Computed values

At the r2SCAN level, NpCr2Si2C [P4/mmm] shows an avg. Im ε_inter for λ from 800 to 2500 nm of 27.

At the r2SCAN level, ScMgGa2 [Cmcm] shows an avg. Im ε_inter for λ from 800 to 2500 nm of 28.

At the r2SCAN level, Ta2V3Al [R-3m] shows an avg. Im ε_inter for λ from 800 to 2500 nm of 53.

According to r2SCAN, Ag4Au3Zn [Immm] has an avg. Im ε_inter for λ from 800 to 2500 nm of 18.